Formula, Symmetry, Method, K_0 [GPa]
Ag4 Au1 Pd3 Sc4, "Imm2, No. 44", PBEsol, 120
Bi3 Sb1 Se2 Te4, "Pm, No. 6", PET-OMAD-S+D3(BJ) (machine-learned potential), 45
ordered K₀.₅Rb₁.₅BrClF₂, "Amm2, No. 38", SevenNet-l3i5 (machine-learned potential), 13
Al1 Cu1 O8 W2, "C2/c, No. 15", HSEsol, 171
C2 Mo4 Si1 Zn1, "P-6m2, No. 187", PET-MAD-S 1.6 (machine-learned potential), 186
PbLaO2F, P21/m, r2SCAN, 44
C2 In1 P1 Ta4, "P-6m2, No. 187", PBEsol, 208
Ag2 Cu1 Ru1, "I-4m2, No. 119", PET-OMat-S (machine-learned potential), 130
Br1 Cl3 F4 K1 Rb3, "Amm2, No. 38", SevenNet-l3i5 (machine-learned potential), 16
LiSc2O3H, Immm, r2SCAN, 170
LaSnSbSe6, P312, MACE-MPA-0 (machine-learned potential), 47
Co2Ni2Ga3Hg, Fmmm, MACE-MPA-0 (machine-learned potential), 150
Br2 Cl2 Rb2 Zn1, "I4/mmm, No. 139", HISS, 18
CoPt3Al4, R3, PBEsol, 194
chalcopyrite AgTlSe₂, -, PBEsol, 50
Ba1 Cd1 O1 S1, "P6₃mc, No. 186", PBEsol, 57
Ga1 Mg1 Rh1, "P-62m, No. 189", PBEsol, 116
P1 S1 Sc2, "P4/mmm, No. 123", PBEsol, 108
MgPbAsP, I212121, PET-OMat-S (machine-learned potential), 42
N3 Ti2 Zr1, "P4/mmm, No. 123", PET-OMat-S (machine-learned potential), 256
Cu4 P1, "I4/m, No. 87", r2SCAN, 147
Cu2 Si1, "Immm, No. 71", PBEsol, 153
O2 S1 Zr3, "P6₃/mmc, No. 194", MACE-MPA-0 (machine-learned potential), 203
ordered Cd₀.₅Hg₀.₂₅Zn₀.₂₅Te₀.₂₅Se₀.₅S₀.₂₅, "Pm, No. 6", PBEsol, 53